Computed values

[HSE06 hybrid DFT] monoclinic HfO2 (P21/c), Co at an interstitial site (Co_i), charge +1, spin 1, about Ci symmetry, nucleus: Hf with 7 O at 2.08 to 2.26 Å and 1 Co at 2.48 Å, 2.48 Å from the atom with the most spin, mean of 2 alike (remark: hardly checked against measurements for such a metal; the isotropic part lacks core polarization): ¹⁷⁷Hf HFC principal value Aii (lowest in magnitude) = -5.63 MHz, ¹⁷⁷Hf A-tensor eigenvalue of intermediate magnitude = -5.91 MHz, ¹⁷⁷Hf principal hyperfine coupling constant (largest in magnitude) = -7.26 MHz